1. NbRe₄ (I4/mmm): LDA density of states within about 0.2 eV of the Fermi level 0.914 states/eV per atom
2. TiSe₂ (P4₂/mnm): r²SCAN density of states within about 0.2 eV of the Fermi level 0.136 states/eV per atom
3. Fe₈Ga (I4/mmm): mBEEF density of states within about 0.2 eV of the Fermi level 0.616 states/eV per atom, spin polarisation near the Fermi level -41.72 %, largest spin moment on one atom 2.650 μB
4. TiRh₄Zn₂Al (P4/mmm): r²SCAN density of states within about 0.2 eV of the Fermi level 0.209 states/eV per atom
5. Pd₂AgGa₂ (P3̄m1): LAK density of states within about 0.2 eV of the Fermi level 0.327 states/eV per atom
6. NiIr₂ (P3̄m1): optB88-vdW density of states within about 0.2 eV of the Fermi level 1.390 states/eV per atom, mean Fermi velocity 3.772 10⁵ m/s
7. YAu5 (P-62m): revTPSS (remark: doubtful: the average over energy may be far from the value at the Fermi level itself, and can even change the other way) density of states within about 0.2 eV of the Fermi level 0.442 states/eV per atom
8. Hf₂CS MAX phase: r2SCAN+SOC density of states within about 0.2 eV of the Fermi level 0.176 states/eV per atom